Calculated properties

| Compound | Space group | Case | Method | Result |
|---|---|---|---|---|
| VPt4 | I4/m | (110) surface, 8.7 Å film | AM05 | density of states within about 0.2 eV of the Fermi level 1.179 states/eV per atom |
| Ca2Au2Mg3ZnGa2 | C2 | - | DFT-PBEsol | volume 20.4 Å³/atom |